| Formula | Case | Functional | Remark | Length of the shortest ruthenium–hydrogen bond [angstrom] | d_max(Ru–H) [angstrom] | Shortest Ru–Ru bond [angstrom] | Length of the longest ruthenium–ruthenium bond [angstrom] | Ru(surface)-O(adsorbate) bond distance [angstrom] |
|---|---|---|---|---|---|---|---|---|
| Ru(0001) with 1 ML of H in fcc sites | surface Ru atom (bonded to 2 H and 9 Ru, and to O of the adsorbate; level with the adsorbate-free surface's top heavy atom; one of 3 alike) beside reacted butanal (turned into C4H9O (with H from the slab, on Ru)), coverage 0.99 × 10¹⁴ cm⁻² | r²SCAN+rVV10 | other products may be lower | 1.87 | 1.88 | 2.61 | 2.75 | 2.14 |